First-principles data

ZnF_ads + H_ads → Zn_ads + HF_ads on the (111) surface of iridium; harmonic transition-state theory on r2SCAN+rVV10//rev-vdW-DF2 (remark: the same calculation in rev-vdW-DF2 missed its lab check on barriers; the saddle is only one stage's, and another may be higher; DFT didn't follow the whole path); log10 of the forward reaction rate per site in s⁻¹ at unit coverages and 200 °C 2.3; log10 of the forward reaction rate per site in s⁻¹ at unit coverages and 300 °C 4.4; log10 of the forward reaction rate per site in s⁻¹ at unit coverages and 400 °C 5.9; log10 of the reverse rate constant in s⁻¹ at 300 °C, per site at unit coverages 13.1
CH3CH2CH2CH* → CH3CH2CH2C* + H* on Ru(10-11); harmonic transition-state theory on optB88-vdW//rev-vdW-DF2 (remark: the same calculation in rev-vdW-DF2 missed its lab check on barriers); log10(k1/s⁻¹), forward step, T = 200 °C 11.7; log10(k1/s⁻¹), forward step, T = 300 °C 12.0; log10(k1/s⁻¹), forward step, T = 400 °C 12.2; log10 of the reverse rate constant in s⁻¹ at 300 °C, per site at unit coverages 3.6
SiClF2* → SiF2* + Cl* step on the Si-terminated IrSi(011) slab (axes b < a < c); harmonic transition-state theory on RPBE//rev-vdW-DF2; log10(k1/s⁻¹), forward step, T = 200 °C 11.8; log10(k1/s⁻¹), forward step, T = 300 °C 11.9; log10(k1/s⁻¹), forward step, T = 400 °C 12.0; log10 of the reverse rate constant in s⁻¹ at 300 °C, per site at unit coverages 6.6
CH3CHCH3* dissociation into CH3CCH3* and H* on the Si-terminated C49-TiSi2(021) surface (a < c < b); harmonic transition-state theory on r2SCAN+rVV10//rev-vdW-DF2 (remark: the same calculation in rev-vdW-DF2 missed its lab check on barriers; the saddle has no imaginary mode on a rigid slab); log10(k1/s⁻¹), forward step, T = 200 °C 1.8; log10(k1/s⁻¹), forward step, T = 300 °C 3.7; log10(k1/s⁻¹), forward step, T = 400 °C 5.0; log10 of the reverse rate constant in s⁻¹ at 300 °C, per site at unit coverages 8.5
surface reaction Ti(NH)Cl4_ads → Ti(NH)Cl3_ads + Cl_ads on TiN(100), N/Ti termination; harmonic transition-state theory on rev-vdW-DF2 (remark: this method missed its lab check on barriers); log10(k1/s⁻¹), forward step, T = 200 °C 7.4; log10(k1/s⁻¹), forward step, T = 300 °C 8.4; log10(k1/s⁻¹), forward step, T = 400 °C 9.0; log10 of the reverse rate constant in s⁻¹ at 300 °C, per site at unit coverages 1.8
CH3CCCCH2* + O* → CH3CCCCH* + OH* step on the (110) surface of Mo; harmonic transition-state theory on rev-vdW-DF2 (remark: this method missed its lab check on barriers); log10 of the forward reaction rate per site in s⁻¹ at unit coverages and 200 °C 1.3; log10 of the forward reaction rate per site in s⁻¹ at unit coverages and 300 °C 3.3; log10 of the forward reaction rate per site in s⁻¹ at unit coverages and 400 °C 4.8; log10 of the reverse rate constant in s⁻¹ at 300 °C, per site at unit coverages 6.9
the reaction CH3CH2NHCH3* → CH3CHNHCH3* + H* on Ni/Si-terminated NiSi(111); harmonic transition-state theory on RPBE//rev-vdW-DF2 (remark: a much lower path may exist; no saddle was found on the path); log10(k1/s⁻¹), forward step, T = 200 °C 3.8; log10(k1/s⁻¹), forward step, T = 300 °C 5.8; log10(k1/s⁻¹), forward step, T = 400 °C 7.2; log10 of the reverse rate constant in s⁻¹ at 300 °C, per site at unit coverages 3.8; log10 γ at 300 °C, γ = reaction probability per gas-surface collision -6.5
surface reaction Mo(NH3)Cl(ads) → Mo(NH3)(ads) + Cl(ads) on the Mo/N-terminated (001) plane of β-Mo2N; harmonic transition-state theory on r2SCAN+rVV10//rev-vdW-DF2 (remark: the same calculation in rev-vdW-DF2 missed its lab check on barriers); log10(k1/s⁻¹), forward step, T = 200 °C 9.9; log10(k1/s⁻¹), forward step, T = 300 °C 10.4; log10(k1/s⁻¹), forward step, T = 400 °C 10.7; log10 of the reverse rate constant in s⁻¹ at 300 °C, per site at unit coverages 12.4